Computed values

Within r2SCAN+rVV10, As₂Sb₂Te₃ (R-3m) (remark: doubtful) is found to have an electronic DOS in a window of about ±0.2 eV centered on the Fermi energy of 0.122 states/eV per atom.